Simulation summary

* Sb_2O≡Ga• centre near the interface of Al2O3 on Ga-terminated GaSb(001), 0.2 Å into the GaSb from interface 1, the upper cation-terminated (001) face of GaSb against Al2O3, total charge 0, reaction: Ga• + HF → Ga-F + H: RPBE (remark: one path at one site in one model; the released atom ends up bonded, not free; an end point may not be fully relaxed; a higher saddle may be missing; more than one step, with one saddle converged; not checked against measurements) transition-state energy, E_TS, with the bare neutral dangling bond and HF in the gas phase as the energy zero 1.24 eV
* O_3≡Ge• center near the Ge(001)/nitrided GeO2 interface, 5.1 Å into the amorphous GeO2 from interface 1, total charge 0, reaction: Ge• + HF → Ge-F + H: HSE06 (remark: one path at one site in one model; the released atom ends up bonded, not free; an end point may not be fully relaxed; more than one step, with one saddle converged; not checked against measurements) transition-state energy, E_TS, with the bare neutral dangling bond and HF in the gas phase as the energy zero 1.53 eV